* an isolated pair of neutral Mo and Sn atoms, lowest electronic state found, positive if the Sn end is positive: scalar-relativistic r2SCAN dipole moment at a separation of 1.4 Å -1.56 D, dipole moment at a separation of 1.5 Å 0.17 D, dipole moment at a separation of 1.6 Å -0.26 D, dipole moment at a separation of 1.8 Å -0.90 D, dipole moment at a separation of 2 Å -1.36 D, dipole moment at a separation of 2.2 Å -1.71 D
* gaseous ZnMe2(CO): PBE0-D3(BJ) electric dipole moment 0.56 D, E_HOMO -7.07 eV, calculated HOMO–LUMO gap 5.98 eV, E_ZPVE 199.7 kJ mol⁻¹, standard molar entropy S°_m(298 K) 411 J/(mol K), calculated harmonic wavenumber of the strongest IR absorption band 714 1/cm